FrBr2 [C2/m, monoclinic] was studied in DFT-HSE06, where its formation energy equals -1.33 eV atom⁻¹.